DFT results

monoclinic Ba1 O8 P2 Si1 (space group C2/m, No. 12) by DFT-r2SCAN => electrons per atom (filled shells, O 2p) 5.1, band centre from the valence band top (filled shells, O 2p) -3.06 eV
monoclinic C₁₄H₂₀Br₃IN₂ (space group C2/c, No. 15) by r²SCAN+rVV10 => electrons per atom (filled shells, C 2p) 2.8, band centre from the valence band top (filled shells, C 2p) -5.05 eV, electrons per atom (filled shells, H 1s) 0.6, band centre from the valence band top (filled shells, H 1s) -5.45 eV, electrons per atom (filled shells, N 2p) 3.5, band centre from the valence band top (filled shells, N 2p) -7.08 eV
rhombohedral Ag4 Mg1 O6 (space group R3̄m, No. 166) by DFT-r2SCAN => electrons per atom (filled shells, Ag 4d) 9.3, band centre from the valence band top (filled shells, Ag 4d) -4.11 eV, electrons per atom (filled shells, O 2p) 5.0, band centre from the valence band top (filled shells, O 2p) -3.45 eV
Ba4GeBi (space group C2/c) by DFT-r2SCAN => electrons per atom (filled shells, Bi 6s) 1.9, band centre from the Fermi level (filled shells, Bi 6s) -10.60 eV, electrons per atom (filled shells, Bi 6p) 4.9, band centre from the Fermi level (filled shells, Bi 6p) -2.15 eV
rhombohedral Al3 Hf2 Ru1 (space group R3̄m, No. 166) by DFT-r2SCAN => electrons per atom (filled shells, Hf 5d) 3.0, band centre from the Fermi level (filled shells, Hf 5d) -1.95 eV, electrons per atom (filled shells, Ru 4d) 7.5, band centre from the Fermi level (filled shells, Ru 4d) -2.45 eV, electrons per atom (filled shells, Al 3p) 2.3, band centre from the Fermi level (filled shells, Al 3p) -3.46 eV
orthorhombic B1 Pt4 (space group Ccce, No. 68) by DFT-r2SCAN => electrons per atom (filled shells, Pt 5d) 8.9, band centre from the Fermi level (filled shells, Pt 5d) -3.36 eV, electrons per atom (filled shells, B 2p) 2.4, band centre from the Fermi level (filled shells, B 2p) -5.80 eV
cubic Cu₃Fe₄CmO₁₂ (space group Im3̄, No. 204) by r²SCAN+U => electrons per atom (filled shells, Cu 3d) 9.1, band centre from the valence band top (filled shells, Cu 3d) -3.97 eV, electrons per atom (filled shells, Fe 3d) 5.6, band centre from the valence band top (filled shells, Fe 3d) -5.60 eV, electrons per atom (filled shells, Cm 6d) 1.1, band centre from the valence band top (filled shells, Cm 6d) -3.44 eV
tetragonal Au4 Cu5 Pt1 (space group P4/mmm, No. 123) by DFT-r2SCAN => electrons per atom (filled shells, Pt 5d) 9.2, band centre from the Fermi level (filled shells, Pt 5d) -3.05 eV, electrons per atom (filled shells, Cu 3d) 9.8, band centre from the Fermi level (filled shells, Cu 3d) -2.50 eV, electrons per atom (filled shells, Au 5d) 9.7, band centre from the Fermi level (filled shells, Au 5d) -4.87 eV
monoclinic Ga1 La4 Pd1 (space group C2/c, No. 15) by DFT-r2SCAN => electrons per atom (filled shells, La 5d) 2.2, band centre from the Fermi level (filled shells, La 5d) -1.32 eV, electrons per atom (filled shells, La 4f) 0.1, band centre from the Fermi level (filled shells, La 4f) -1.14 eV, electrons per atom (filled shells, Pd 4d) 9.2, band centre from the Fermi level (filled shells, Pd 4d) -3.52 eV
monoclinic Na2 O6 Rh2 Sn1 (space group C2/m, No. 12) by DFT-r2SCAN => electrons per atom (filled shells, Rh 4d) 7.3, band centre from the valence band top (filled shells, Rh 4d) -2.02 eV, electrons per atom (filled shells, Sn 5s) 0.7, band centre from the valence band top (filled shells, Sn 5s) -6.78 eV, electrons per atom (filled shells, Sn 5p) 0.8, band centre from the valence band top (filled shells, Sn 5p) -5.41 eV
YMn6Ga6 (space group Imm2) by DFT-r2SCAN => electrons per atom (filled shells, Ga 4p) 2.4, band centre from the Fermi level (filled shells, Ga 4p) -3.22 eV
monoclinic In1 O8 Se2 Tl1 (space group C2/m, No. 12) by DFT-r2SCAN => electrons per atom (filled shells, In 5p) 0.7, band centre from the valence band top (filled shells, In 5p) -4.66 eV, electrons per atom (filled shells, Se 4p) 1.4, band centre from the valence band top (filled shells, Se 4p) -5.34 eV, electrons per atom (filled shells, O 2p) 4.8, band centre from the valence band top (filled shells, O 2p) -2.25 eV
orthorhombic Fe5 Pt1 Rh6 (space group Cmmm, No. 65) by DFT-r2SCAN => electrons per atom (filled shells, Fe 3d) 6.4, band centre from the Fermi level (filled shells, Fe 3d) -3.81 eV, electrons per atom (filled shells, Rh 4d) 8.4, band centre from the Fermi level (filled shells, Rh 4d) -2.96 eV, electrons per atom (filled shells, Pt 5d) 9.0, band centre from the Fermi level (filled shells, Pt 5d) -3.24 eV
monoclinic P3 Sr2 U1 (space group C2/m, No. 12) by r²SCAN+rVV10 => electrons per atom (filled shells, U 6d) 2.8, electrons per atom (filled shells, U 5f) 2.7, band centre from the valence band top (filled shells, U 5f) -0.39 eV, electrons per atom (filled shells, P 3p) 4.2, band centre from the valence band top (filled shells, P 3p) -1.20 eV
hexagonal Bi2 Hf6 Ru1 (space group P6̄2m, No. 189) by DFT-r2SCAN => electrons per atom (filled shells, Hf 5d) 3.1, band centre from the Fermi level (filled shells, Hf 5d) -1.95 eV, electrons per atom (filled shells, Ru 4d) 7.3, band centre from the Fermi level (filled shells, Ru 4d) -2.79 eV, electrons per atom (filled shells, Bi 6s) 1.5, band centre from the Fermi level (filled shells, Bi 6s) -12.04 eV
trigonal Se1 Y2 (space group P3̄m1, No. 164) by r²SCAN+rVV10 => electrons per atom (filled shells, Y 4d) 2.0, band centre from the Fermi level (filled shells, Y 4d) -2.18 eV, electrons per atom (filled shells, Se 4p) 4.6, band centre from the Fermi level (filled shells, Se 4p) -4.87 eV